Simulation summary

With rev-vdW-DF2, we obtain for I in place of one Si atom 3.4 Å below the Si/Ti-terminated TiSi(210) surface (axes b < c < a) an I z-coordinate relative to the top atoms of the clean slab (positive towards vacuum) of -3.22 angstrom, an off-centre displacement of the iodine atom of 0.23 angstrom, a shortest I–Ti distance of 2.59 angstrom, a shortest I–Si distance of 2.71 angstrom, an I Bader charge of -0.96 e and a maximum host-atom displacement of 0.26 angstrom.